Computed values

With RPBE//r²SCAN+rVV10, we obtain for the reaction RuCpEt(CO)2 → C9H9O2Ru* + H* (by C-H scission; RuCpEt(CO)2 = dicarbonyl(cyclopentadienyl)(ethyl)ruthenium) on bare Mo(110) slab (in-plane cell area 1.12 nm²) (remark: r2SCAN+rVV10 missed its lab check on barriers) a reaction barrier from the adsorbed state of 0.39 eV and an apparent barrier (transition state vs. separated reactants) of -0.94 eV.

With r²SCAN-D4//ωB97X-D3(BJ), we obtain for the gas-phase electron-impact dissociative ionization LuCl$_{2}$ + e⁻ → Cl⁺ + LuCl + 2e⁻ (remark: not checked against measurements) a thermodynamic energy threshold E$_{thr}$ at 0 K of 17.89 eV.

Calculations on randomly placed Ru vacancies in RuSi in Pm-3m (11.8 per 100 lattice sites, or 24% of the Ru sites) with r²SCAN on PBEsol geometries yield a DOS at E$_{F}$ of 0.25 states/(eV atom).

With B3LYP-D4/C-PCM, we obtain for the third intermediate in the aqueous cleavage of the Zr-O bond of ZrF3-OZr(OH)3 (a cluster model of ZrO2) by H3PO4 (3 further explicit waters, etchant at 1 mol/L, a path on which the metal first binds the new group; at this point: with the bond whole and a new group other than water on the metal) an interatomic distance r(Zr-O) for the bond to the departing group of 2.158 angstrom.

Calculations on an inhibitor layer of (dimethylamino)dimethyl(octyl)silane (bound by SiMe2(nOct)(NMe2) → SiC11H26N* + CH3*) on bare W(110) slab (in-plane cell area 1.48 nm²) with RPBE//r²SCAN+rVV10 (remark: r2SCAN+rVV10 missed its lab check on layers' densities and losses; this form may be reached only by further steps) yield a ΔE$_{rxn}$ per added molecule, 0 → 0.7 nm⁻² of -0.02 eV, a ΔE$_{rxn}$ per added molecule, 0.7 → 1.3 nm⁻² of 0.77 eV and a ΔE$_{rxn}$ per added molecule, 1.3 → 2 nm⁻² of 2.24 eV.

Calculations on the gas-phase dissociative ionization e⁻ + MoO2Cl2(NMe3) → MoOCl2(NMe3) + O⁺ + 2 e⁻ with ωB97M-V//ωB97X-D3(BJ) (remark: not checked against measurements; a ground state's spin is unsure) yield a thermodynamic energy threshold E$_{thr}$ at 0 K of 19.03 eV.

Calculations on the point defect $\mathrm{Sn_{Ge}}$ in cristobalite-like germanium diselenide in I$\bar{4}$2d with DD-RSH-CAM yield a highest stable charge state of 0.00 e and a lowest stable charge state of -2 e.

With ωB97X-D3(BJ), we obtain for the gas-phase protolysis ScBr3 + HCl → ScBr2Cl + HBr a length of the first reactant's scandium–bromine bond undergoing reaction of 2.41 angstrom, a Sc-Br Mayer BO (reacting bond, reactant 1) of 1.12, a Sc partial charge in the first reactant (Hirshfeld scheme) of 0.59 e, a r(H-Cl) for the reacting bond of reactant 2 of 1.28 angstrom and a BO_Mayer(H–Cl) of the reacting bond in reactant 2 of 0.99.

Calculations on a shorted capacitor of tetragonal (P4mm) PbTiO3 (001) between Ir-ended IrAl(001) electrodes (16 cation planes thick, ending in TiO2 below and PbO above, CsCl-type IrAl strained to fit the film, abrupt single-domain model) with TASK on r²SCAN+rVV10 geometries (remark: not checked against measurements; the electrode is strained by up to 8.3%; carriers spilled into the film in r2SCAN+rVV10, so barriers and fields reflect a pinned band edge, not the interface) yield a Φ$_{Bn}$(P↑) − Φ$_{Bn}$(P↓), averaged over both interfaces of 0.62 eV.

With optB88-vdW//r²SCAN+rVV10, we obtain for the reaction HfCp2Cl2 → Hf(C5H5)Cl2* + C5H5* (HfCp2Cl2 = dichlorobis(cyclopentadienyl)hafnium) on bare Cu(111) slab (in-plane cell area 0.88 nm²) (remark: r2SCAN+rVV10 missed its lab check on barriers; a higher saddle may lie on the way; crowded by its periodic images; the saddle covers only part of the step) a reaction barrier from the adsorbed state of 1.21 eV and an apparent barrier (transition state vs. separated reactants) of 0.27 eV.

Calculations on a supported Co_4 cluster on Ru(0001) with a quarter-monolayer (2×2) adlayer of hcp-site O with r²SCAN+rVV10 (remark: the slab's magnetism may be an artefact; this method missed its lab check; reactions weren't searched for, so a lower one may exist) yield an energy of the surface-bond-breaking configuration relative to the lowest-energy intact configuration of -0.65 eV.

With r²SCAN+rVV10//rev-vdW-DF2, we obtain for the elementary step cyclo[C(C)CHCHCHCH]* + O* -> cyclo[C(C)CCHCHCH]* + OH* on the Rh(111) surface (remark: the same calculation in rev-vdW-DF2 missed its lab check; the slab's lower magnetic state isn't used) an E$_{TS}$ − E$_{IS}$, with the reactants adsorbed separately as the initial state of 1.83 eV.

With r²SCAN on HSE06 geometries, we obtain for a nearest-neighbor $\mathrm{Al_{Si}}$–$\mathrm{Co_{i}}$ pair in Si (silicon) (charge 0, spin 1, about C3v symmetry, nucleus: Co with 1 Al at 2.42 Å and 9 Si at 2.47 to 2.77 Å, part of the defect and with the most spin) (remark: transition-metal guests' couplings missed their lab check; the orbital term is left out, and may be large; in a test radical the isotropic part was over 25% off the all-electron value) a ⁵⁹Co isotropic hyperfine parameter a of -95.6 MHz and an anisotropic ⁵⁹Co hyperfine parameter b (A∥ = a + 2b) of 6.24 MHz.

With harmonic transition-state theory on RPBE//rev-vdW-DF2, we obtain for the reaction Ir(cyclo[C(CHCH3)CHCHCHCH])* → Ir* + cyclo[C(CHCH3)CHCHCHCH]* on Ir(211) (remark: the saddle has no imaginary mode on a rigid slab) a log10 of the rate constant of the forward reaction in s⁻¹ at 200 °C of 0.1, a log10 of the rate constant of the forward reaction in s⁻¹ at 300 °C of 2.3, a log10 of the rate constant of the forward reaction in s⁻¹ at 400 °C of 3.9 and a log10(k$_{rev}$/s⁻¹) at 300 °C, per site at unit coverages of 6.5.

Calculations on an isolated pair of neutral Pd and Au atoms (lowest electronic state found) with scalar-relativistic r²SCAN yield a HOMO eigenvalue at an interatomic distance of 0.4 Å of -4.06 eV, a HOMO eigenvalue at an interatomic distance of 0.45 Å of -4.87 eV, a HOMO eigenvalue at an interatomic distance of 0.5 Å of -5.12 eV, a HOMO eigenvalue at an interatomic distance of 0.6 Å of -6.08 eV, a HOMO eigenvalue at an interatomic distance of 0.7 Å of -6.08 eV and a HOMO eigenvalue at an interatomic distance of 0.8 Å of -6.22 eV.

Calculations on the vapor-phase ligand metathesis of MoO$_{2}$F$_{2}$ with Al(CH$_{3}$)$_{3}$ giving MoO$_{2}$(CH$_{3}$)F and Al(CH$_{3}$)$_{2}$F with ωB97X-D3(BJ) yield a reaction entropy ΔS$_{r}$ (298 K, 1 bar) of 13.4 J/(mol K) and a zero-point energy difference (products minus reactants) of 1.7 kJ/mol.

With r²SCAN with half a core hole, we obtain for an O atom (of a hydroxyl; neighbours In at 2.10 Å (which has 6 O), In at 2.20 Å (6 O), In at 2.27 Å (6 O); H at 1.037 Å; 1.04 Å from the defect) at interstitial H (charge +1; as a hydroxyl; nearest metals In at 2.5 Å, In at 2.6 Å, In at 2.8 Å, In at 2.9 Å and In at 2.9 Å) in non-crystalline In–Ga–Zn oxide with [In]:[Ga]:[Zn] = 10:1:1 (broadened by 1 eV, energy scale aligned to the experimental peak of ZnO) (remark: such values missed their lab check; a learned potential made the glass; the structure isn't a minimum in HSE06; includes a lasting rearrangement of the glass) a photon energy at which the O K-edge absorption cross section first reaches 0.25 Mb of 532.93 eV, an intensity-weighted mean energy of the O K-edge absorption (528–548 eV) of 540.35 eV, an O K-edge NEXAFS peak position (1st of 2) of 534.2 eV and an O K-edge XAS peak position (peak 2 of 2) of 542.0 eV.

With LC-ωPBE-D3(BJ)/SMD//B3LYP-D4, we obtain for the aqueous cleavage of the Si-N bond of Si(OH)3-NHSi(CH3)3 (a cluster model of SiCN) by HF (3 further explicit waters, etchant at 1 mol/L, associative path) (remark: this method missed its lab check) a ΔG(separated reactants → reactant complex) at 25 °C of 9.3 kJ/mol, a ΔG‡(TS1) vs. separated reactants (Si–F formation, 25 °C) of 26.7 kJ/mol, a relative Gibbs energy of the intermediate adduct (25 °C, separated reactants taken as zero) of -20.8 kJ/mol, a ΔG$_{TS2}$ relative to the free reactants (Si-N breaking, T = 25 °C) of 2.1 kJ/mol and a Gibbs free energy change from the separated reactants to the product complex at 25 °C of -32.4 kJ/mol.

Calculations on the reaction FeO(OH)$_{2}$(g) → Fe(OH)$_{2}$(g) + O(g) with B2GP-PLYP-D3(BJ)//ωB97X-D3(BJ) (remark: not checked against measurements; the double hybrid and the other functionals disagree; spin-contaminated) yield a BDE(0 K) of 1.79 eV.

Calculations on Hf$_{0.5}$Zr$_{0.5}$O$_{2}$ in the tetragonal P42/nmc structure with Sr replacing 6.25% of the cations, charge-balanced by vacancies on 3.12% of the O sites (film constrained in plane to the (001) net of the polar phase, biaxially strained by 0%, own lowest-energy orientation, alloy modeled by one Hf$_{15}$Zr$_{15}$Sr$_{2}$O$_{62}$ SQS) with r²SCAN+rVV10 (remark: the tetragonal cell is distorted, and is tetragonal only on average) yield an average effective coordination number of O of 3.3 and an average first-shell bond length of O of 2.145 angstrom.

With r²SCAN+rVV10, we obtain for a Si dangling bond (backed by two Si and one Ge) near the interface of HfO2/SiO2 on Si0.75Ge0.25(001) strained to Si (0.4 Å into the Si0.75Ge0.25 from interface 1, the upper (001) face of Si0.75Ge0.25 against SiO2, total charge 0, reaction: Si• + H2O → Si-OH + H) (remark: one path at one site in one model; the released atom ends up bonded, not free; an end point may not be fully relaxed; not checked against measurements) an E$_{TS}$ − E(DB⁰) − E(H$_{2}$O, gas) of 0.50 eV.

With r²SCAN-D4/SMD//B3LYP-D4 with no outer waters, we obtain for ligand exchange between [Sn(HO$_{2}$)(OH)$_{5}$]²⁻ and H$_{2}$O$_{2}$ in water (yielding [Sn(HO$_{2}$)$_{2}$(OH)$_{4}$]²⁻ + H$_{2}$O) (ligand, in any protonation state: peroxide) (remark: not checked against measurements, and ωB97M-V/SMD's mean absolute error on binding constants is 8.1 log units) a log K value for the reaction at 25 °C of 2.8.

With ωB97M(2)//PBE0-D3(BJ), we obtain for the gas-phase reaction GeCl3(NEtMe) → GeHCl3 + MeN=CHMe (remark: not checked against measurements) a reaction enthalpy at 298 K of 102.0 kJ/mol.

Calculations on one H2O molecule in amorphous SiBCN (hydrogen content 8 at.%, cell composition Si$_{28}$B$_{24}$N$_{54}$C$_{8}$H$_{10}$) (lowest-energy site in one cell, centered 1.93 Å from the nearest atom of the pristine glass, shortest contact H–N 1.58 Å) with PBE0-D3(BJ) on r²SCAN+rVV10 geometries (remark: not checked against measurements; the glass is a bond-switching model; for the intact gas, which may also react with the glass) yield an insertion energy (from the gas phase, negative when bound) of -1.19 eV.